| Crystal | Symmetry | Case | Method | Remark | Result | observed |
|---|---|---|---|---|---|---|
| Ir3Ge2 | P-3m1 | - | r2SCAN | - | cell volume per atom 15.3 Å³/atom | - |
| NbGe2 | Fddd | interstitial O | r2SCAN | - | Δμ_tot of the cell upon incorporation of a single O atom 0.00 μB | - |
| Y6ZrN6F2 | R-3m | - | r2SCAN+rVV10 | - | ΔEf -2.42 eV/atom | - |
| PdHf18Sn5O48 | C2 | - | r2SCAN | - | ΔEf -3.22 eV/atom | - |
| Zn3SnMo4O16 | Cm | - | HSE06 | - | computed minimum vertical gap between the valence and conduction bands 2.54 eV; computed Eg (with SOC) 2.44 eV | - |
| IrPt3Si2 | P-4m2 | (100) facet | r2SCAN | - | surface energy per unit area 2.01 J m-2 | - |
| strontiofluorite (strontium difluoride) | - | (331) facet | r2SCAN | - | surface energy per unit area 0.58 J m-2 | SrF2 (fluorite, Fm-3m): surface energy = 0.42 J/m² (controlled cleavage) |
| V6MoSe14 | R3 | - | HSE06 | - | computed VBM–CBM gap 0.82 eV | - |
| RbY3(CN2)5 | P21/m | - | r2SCAN | - | D_calc 3.54 g/cc; formation energy with respect to competing phases 13 meV atom⁻¹; cohesive energy 6.08 eV/atom | - |
| KNa3Al4Te6 | C2/m | - | r2SCAN | - | magnetic moment 0.00 μB per atom | - |
| RbBa2Sr2Ca2H5S4 | C2/m | - | HSE06 | - | computed minimum vertical gap between the valence and conduction bands 3.50 eV | - |
| Co3Rh3Al2 | P4/mmm | - | r2SCAN | - | formation energy with respect to competing phases 21 meV atom⁻¹ | - |
| AlB2 | P6/mmm | - | PBEsol | - | ΔEf -0.07 eV/atom | formation enthalpy = -66.94 kJ/mol, or -0.2313 eV/atom (298 K) |
| Zr3Sn | Pm-3m | - | r2SCAN | - | ΔEf -0.39 eV/atom | - |
| CuSc15O16(SeO3)8 | P1 | - | r2SCAN | - | formation energy with respect to competing phases 15 meV atom⁻¹ | - |
| LaCuSb2 | P4/nmm | (201) facet | r2SCAN+rVV10 | - | surface energy per unit area 1.03 J m-2 | - |
| ordered Ba0.5Sr0.5Si2 | Pnma | - | HSEsol | - | magnetic moment 0.00 μB per atom | - |
| Ru8Al3Ge4Si3 | P4mm | - | r2SCAN | - | cell volume per atom 13.8 Å³/atom | - |
| Zr3Si2As4 | Pnma | - | r2SCAN | - | magnetic moment 0.00 μB per atom | - |
| BaGaI3 | Pnma | hydrogen interstitial | the study of a defect (r2SCAN, against HSE06's band edges) | - | E_form (mid-gap Fermi level, growth conditions favoring the defect) 0.91 eV | - |
| CrNb10VAsTe15 | Pm | - | r2SCAN | - | cell volume per atom 24.2 Å³/atom | - |
| BaSr2Mg2Cu2As2P2 | P-3 | (11-22) surface | r2SCAN | may be polar | surface energy per unit area 0.74 J m-2 | - |
| K2LaTh5O11N | P21/m | - | HSE06 | - | cell volume per atom 16.3 Å³/atom | - |
| B2TeF6 | P31 | - | r2SCAN+rVV10 | - | incompressibility 9 GPa | - |
| CaTi3O7 | Pnma | - | HSE06 | - | computed minimum vertical gap between the valence and conduction bands 4.64 eV | - |
| Ba7V4O17 | R-3m | (01-12) facet | r2SCAN | - | ionisation energy 6.38 eV | - |
| SnV16S24 | P-1 | - | r2SCAN | - | D_calc 3.87 g/cc; formation energy with respect to competing phases 21 meV atom⁻¹; cohesive energy 4.84 eV/atom | - |
| Ta5Ir31Pd4 | P-6m2 | (0001) facet | r2SCAN | - | surface energy per unit area 1.92 J m-2 | - |
| Hf5Pt2Cu3In3Sn2 | C2 | start: r²SCAN | G0W0 from r2SCAN | - | lowest direct QP gap from one-shot GW starting from r2SCAN 0.52 eV; difference between the direct and fundamental band gaps (G0W0 from r2SCAN) 0.25 eV | - |
| Sr4GeS2 | I41/amd | - | HSE06 | - | computed minimum vertical gap between the valence and conduction bands 0.87 eV; computed Eg (with SOC) 0.85 eV | - |
| Ti2Mo3N6 | P63/mcm | - | r2SCAN | - | computed VBM–CBM gap 0.00 eV | - |
| Ti16N17 | I4/m | (210) surface | r2SCAN+rVV10 | - | surface energy per unit area 1.86 J m-2 | - |